Simulation summary

Task: estimate the SevenNet-l3i5+D3(BJ) (machine-learned potential) result for TlCs4Cl5 (space group No. 79) (ε_[100] = +1.2%, uniaxial).
Answer: atomic volume 40.3 Å³/atom